DFT results

compound	symmetry	case	method	remark	workfunction [eV]
HfNiP	Pnma	(010) surface, 5.5 Å film	rev-vdW-DF2	-	4.3
Hf2VS4Te2	-	nitrogen substitutional on sulfur (N_S) (next to 1 Hf and 2 V) in a sheet, 1 in every 12 substituted	HISS	doubtful: this k-mesh is coarse for a metal	5.9
Sc2HfNiCu2Al3	Amm2	(010) surface, 12.0 Å film	r2SCAN+rVV10	-	3.7
TiTaNiAu (110)	P4mm, No. 99	4.5 Å slab	HISS	-	4.3